Computed values

With DFT-PBEsol, we obtain for Ta$_{2}$ZnC [R$\bar{3}$m] a C$_{13}$ of 119.7 GPa, a C$_{33}$ of 289.0 GPa, a C$_{44}$ of 112.3 GPa, a Poisson's ratio (Voigt–Reuss–Hill average) of 0.282, a longitudinal sound speed in the polycrystalline material of 5.027 km s⁻¹ and a transverse acoustic velocity v$_{T}$ in polycrystalline form of 2.771 km s⁻¹.
With optB88-vdW, we obtain for Rb$_{2}$CaMgSb$_{2}$ [P$\bar{4}$m2] a C$_{13}$ of 13.60 GPa, a C$_{33}$ of 33.99 GPa, a C$_{44}$ of 6.18 GPa, a Poisson's ratio (Voigt–Reuss–Hill average) of 0.290, a longitudinal sound speed in the polycrystalline material of 3.184 km s⁻¹ and a transverse acoustic velocity v$_{T}$ in polycrystalline form of 1.732 km s⁻¹.